DFT results

- interstitial H close to the a-SiO2/(010)-oriented β-Ga2O3 interface, depth of 3.4 Å in amorphous SiO2 from interface 1, 1 O neighbor(s) in charge state +1, 1 Si neighbor(s) in charge state -1: HSE06 (remark: one site in one model) net spin moment of the cell at charge 0 1 μ_B, IAO atomic charge of H for the defect in charge state 0 0.01 e, Hirshfeld spin on the main spin-bearing atom, H, q = 0 0.90 μ_B
- amorphous Ga-Zn oxide (Ga:Zn = 5:1), O atom (of a hydroxyl; neighbours Ga at 2.03 Å (which has 4 O), Ga at 2.10 Å (5 O), Zn at 2.36 Å (5 O); H at 0.981 Å; 0.98 Å from the defect) at interstitial H (charge +1; as a hydroxyl; nearest metals Ga at 2.4 Å, Ga at 2.4 Å, Ga at 2.5 Å, Ga at 2.9 Å and Zn at 3.1 Å): HSE06 on r²SCAN geometries (remark: such values missed their lab check; a learned potential made the glass) ¹⁷O quadrupolar coupling constant C_Q 7.33 MHz, electric field gradient asymmetry parameter 0.43
- amorphous oxide of In and Ga in the atomic ratio 1:5, O atom (bonded to 3 Ga; 3.24 Å from the defect) at an O vacancy (charge +2; the missing O was bonded to 3 Ga; nearest metals Ga at 1.6 Å, Ga at 2.4 Å, Ga at 3.1 Å, In at 3.3 Å and Ga at 3.6 Å): r2SCAN (remark: such values missed their lab check; a learned potential made the glass; includes a lasting rearrangement of the glass) ¹⁷O quadrupolar coupling constant C_Q 6.41 MHz, electric field gradient asymmetry parameter 0.27
- amorphous oxide of Ga and Zn in the atomic ratio 2:1, Ga atom (bonded to 4 O at 1.82 to 1.88 Å) (the higher in coupling of 2 such), quenched sample no. 6, free of defects: HSE06 on r²SCAN geometries (remark: such values missed their lab check; a learned potential made the glass) C_Q(⁷¹Ga) 18.1 MHz
- cobalt monosilicide in P213, substrate-free layer, 0.66 nm thick, parallel to the (100) plane, 12 atomic layers thick, Co/Si termination on both sides, each cut 0.87 Å above the adjacent Co/Si layer, ordered Cl adsorption on the top side at a coverage of 5.2 atoms/nm²: PBEsol on rescaled r²SCAN geometries (remark: not checked against measurements) energy of adsorption per chlorine atom from 1/2 Cl2, negative when bound, neglecting zero-point vibrations -1.85 eV
- zircon-type ZrSiO4, H–H defect pair (H_i–H_i), charge -1, spin 1/2, about C1 symmetry, nucleus: H with 1 H at 0.74 Å and 2 Zr at 2.31 to 2.46 Å, part of the defect, 2.31 Å from the atom with the most spin: r²SCAN on HSE06 geometries (remark: this charge is never the stable one) ¹H isotropic hyperfine coupling constant -1.45 MHz, T(¹H) (A∥ = A_iso + 2T) 8.82 MHz, spin-up minus spin-down electron count in the atom's Voronoi cell 0.065 electrons
- sapphire (alumina), La–Si defect pair (LaAl–SiAl), charge 0, spin 1/2, about C1 symmetry, nucleus: O with 2 Al at 1.71 to 1.80 Å and 1 La at 2.09 Å, 2.35 Å from the atom with the most spin: r²SCAN on HSE06 geometries (remark: this charge is never the stable one; in a test radical the isotropic part was over 25% off the all-electron value) ¹⁷O Fermi contact term -107 MHz, anisotropic ¹⁷O hyperfine coupling constant b (A∥ = a + 2b) -14.1 MHz
- amorphous indium gallium zinc oxide with an atomic ratio of In:Ga:Zn = 2:1:3, Zn atom (bonded to 4 O; to 5 O without the defect; 3.26 Å from the defect) at interstitial H (charge -1; as H on metal; nearest metals Zn at 1.7 Å, In at 1.8 Å, Zn at 2.7 Å, Zn at 2.8 Å and Zn at 3.0 Å): r2SCAN (remark: such values missed their lab check; a learned potential made the glass; usually not the lowest form at this charge; includes a lasting rearrangement of the glass; the sign means little, as η is near 1) ⁶⁷Zn NMR quadrupolar coupling parameter C_Q 27.1 MHz, electric field gradient asymmetry parameter 0.95
- aqueous [Te(PO4)(OH)5]²⁻, octahedral, singlet, ligand bound by 1 phosphoryl O; ligand, in any protonation state: phosphate: B3LYP-D4/C-PCM with no outer waters O–H distance for the bond involving the most positive hydrogen atom 0.974 Å, zero-point vibrational energy 221.4 kJ/mol, ligancy of Te 6
- hydroxyl-covered monoclinic HfO2(-111) with OH densities of 2.3 nm⁻² (terminal) and 2.3 nm⁻² (bridging), surface O atom (bonded to Hf, and to Ta of the adsorbate; accepting an H bond from O; level with the adsorbate-free surface's top heavy atom) beside the adsorbed product of the step O-Ta(NtBu)(NEt2)2* + H2O → O-Ta(NtBu)(NEt2)(OH)* + HNEt2 (earlier: Ta(NtBu)(NEt2)3 binds at O-H and loses NEt2 as HNEt2), surface concentration Γ = 0.76 nm⁻²: PBEsol ΔSCF on r²SCAN+rVV10 geometries (remark: its lab check passed, but had no case like this; the product may have lower forms) O 1s core ionization energy (relative to the vacuum level of the surface with no adsorbate, calibrated using one experimental peak) 535.64 eV, O 1s relative binding energy (substrate line set to zero) 0.30 eV
- gas-phase dissociative electron attachment e⁻ + ScH(NEtMe)2 → ScH(NEtMe) + NEtMe⁻: ωB97M-V//ωB97X-D3(BJ) (remark: not checked against measurements) thermodynamic energy threshold E_thr at 0 K 3.19 eV
- amorphous oxide of Ga and Zn in the atomic ratio 1:2, O atom (bonded to 1 Ga and 2 Zn; 2.78 Å from the defect) at an O vacancy (charge 0; the missing O was bonded to 1 Ga and 3 Zn; nearest metals Zn at 1.4 Å, Ga at 1.7 Å, Zn at 1.9 Å, Zn at 2.4 Å and Zn at 3.4 Å): LAK on r²SCAN geometries (remark: such values missed their lab check; a learned potential made the glass) ¹⁷O quadrupolar coupling constant C_Q 4.44 MHz
- post-reactive complex in the gas-phase abstraction reaction of YCl3 with SiCl3 to give YCl2 and SiCl4, total electron spin 1/2: ωB97X-D3(BJ) entropy relative to the separated reactants at 298 K and 1 bar -165.3 J/(mol K), Y-Cl distance (shortest additional bond between the two reactants) 2.56 Å, Y-Cl Mayer bond order (shortest additional bond between the two reactants) 0.66, Y-Cl distance (longest additional bond between the two reactants) 2.83 Å, q_Hirshfeld (first reactant fragment) -0.11 e, fragment spin population of reactant 1 0.18
- AlH(CH3)2Cl* + Cu* → AlH(CH3)Cl* + Cu(CH3)* on θ-CuAl2(101) with mixed Al/Cu termination: harmonic transition-state theory on rev-vdW-DF2 (remark: this method missed its lab check on barriers; a bond is so stretched that an adsorbate may be little more than its pieces; the saddle is only one stage's, and another may be higher; the barrier may be far too high, as the path may not begin at the reactant's lowest pose; DFT didn't follow the whole path) log10(kf/s⁻¹) at 200 °C, per site at unit coverages 2.8, log10(kf/s⁻¹) at 300 °C, per site at unit coverages 4.5, log10(kf/s⁻¹) at 400 °C, per site at unit coverages 5.6
- clean AlN(10-10) surface, ordered monolayer of the carboxylic acid C9H18O2 (R-COOH → RCOO* + H*, R = octyl, H* on a surface anion), 4.32 molecules per square nanometre, with 2 in the computational cell: rev-vdW-DF2 (remark: this kind of calculation missed its lab check; such changes were mostly too negative) surface-dipole contribution to the work function change on coating (vacuum-level step, no band bending) -0.54 eV
- the aqueous cleavage of the Ge-Ge bond of Ge(OH)2F-GeH3 (a cluster model of germanium) by F⁻, 3 further explicit waters, etchant at 1 mol/L, associative path: PBE0-D3(BJ)/SMD//B3LYP-D4 (remark: this method missed its lab check) free energy of the pre-reaction complex with respect to the isolated reactants at 25 °C 11.8 kJ/mol, relative Gibbs energy of TS1 (Ge-O bond forming and H transfer, 25 °C, separated reactants taken as zero) 103.9 kJ/mol, Gibbs free energy of the first intermediate (adduct) relative to the separated reactants at 25 °C 37.0 kJ/mol, ΔG(separated reactants → transition state 2) for forming the Ge–F bond at 25 °C 114.9 kJ/mol, Gibbs free energy change from the separated reactants to the second intermediate, an adduct, at 25 °C 67.5 kJ/mol, Gibbs energy of the third transition state relative to the separated reactants, Ge-Ge breaks, 25 °C 145.6 kJ/mol